* K2U3O8(IO3)4 (010) surface (P-1), O termination above O and K, from the bulk band edges: DFT-HSE06 ionization potential 8.43 eV
* KErTe2 (10-11) surface (R-3m), a half-occupied layer of K termination above Te, from the bulk band edges: r2SCAN+rVV10 (remark: 4f levels left out) ionization potential 4.39 eV
* MnC2O4·2H2O (20-1) surface (C2/c), MnC2O4 termination above 2 H, from the bulk band edges: DFT-HSE06 ionization potential 6.34 eV
* Ba3Sc2O6 (I4/mmm), (103) surface, ending in Ba over 2 O, from the bulk band edges: DFT-r2SCAN ionization potential 3.26 eV
* ZrS3 (010) surface (Cmcm), 2 S termination above Zr, from the bulk band edges: r2SCAN+rVV10 ionization potential 6.12 eV
* Ba6TeSe2S3 (11-2) surface (C2/m), Ba termination above Ba4TeSe2S3, from the bulk band edges: DFT-HSE06 ionization potential 4.63 eV
* Be2SnSiAs4 (001) surface (I-4), a half-occupied layer of BeSn termination above 2 As, from the bulk band edges: DFT-r2SCAN ionization potential 4.76 eV
* Rb2NbF6 (01-11) surface (P-3m1), 2 F termination above F, from the bulk band edges: DFT-HSE06 ionization potential 4.82 eV
* Pd(SeO3)2 (001) surface (P2_1/c), a half-occupied layer of O termination above a half-occupied layer of O and Se, from the bulk band edges: DFT-r2SCAN ionization potential 7.44 eV
* SiAsSe3 (R-3), (01-18) surface, ending in Se over Se, As (out of SiAs), Si (out of SiAs), Se, Se and Se, from the bulk band edges: DFT-HSE06 ionization potential 5.56 eV
* BaCu3InS4 (110) surface (Ama2), 3 S termination above CuS, from the bulk band edges: DFT-r2SCAN ionization potential 4.80 eV
* K2LiAlH6 (01-12) surface (R-3m), K termination above H, from the bulk band edges: DFT-r2SCAN ionization potential 3.52 eV
* huntite-type YGa3(BO3)4 (R32), (10-11) surface, ending in O over O and B, from the bulk band edges: DFT-HSE06 ionization potential 8.51 eV
* BaMoO3 (001) surface (C222_1), BaO3 termination above Mo, from the bulk band edges: r2SCAN+U ionization potential 3.09 eV
* Ba2As2S5 (100) surface (Pca2_1), S (out of AsS) termination above As (out of AsS), S, S, Ba2S, As2S, S, Ba2S, S, S, AsS, AsS, S, S, Ba2S, S, As2S, Ba2S, S, S, AsS, AsS and S, from the bulk band edges: r2SCAN+rVV10 ionization potential 5.41 eV
* CaWO4 (I41/amd), (101) surface, ending in Ca over 2 O, from the bulk band edges: DFT-r2SCAN ionization potential 6.69 eV
* SrHf4(AsO4)6 (0001) surface (R-3), Hf termination above 3 O, from the bulk band edges: DFT-r2SCAN ionization potential 8.04 eV
* Cs2HgI4 (P21/m), (001) surface, ending in Cs over I, from the bulk band edges: DFT-HSE06 ionization potential 5.56 eV
* Ba3Ga2ZrO8 (01-12) surface (P-3m1), O (out of BaO2) termination above BaO and Ga, from the bulk band edges: DFT-HSE06 ionization potential 6.15 eV
* MgCd2ZnSe4 (102) surface (I-4), MgCd2ZnSe3 termination above Se, from the bulk band edges: DFT-HSE06 ionization potential 6.46 eV
* PbSnTe2 (P4/mmm), (001) surface, ending in SnTe over PbTe, from the bulk band edges: r2SCAN+rVV10 ionization potential 4.12 eV
* Sr2Ti6O13 (100) surface (C2/m), a half-occupied layer of O termination above Sr, from the bulk band edges: r2SCAN+U ionization potential 3.23 eV
* DyCuW2O8 (100) surface (P-1), a half-occupied layer of CuO2 termination above O, from the bulk band edges: DFT-r2SCAN (remark: 4f levels left out) ionization potential 5.84 eV
* MgF2 (Pa-3), (100) surface, ending in F over Mg, from the bulk band edges: DFT-r2SCAN ionization potential 9.85 eV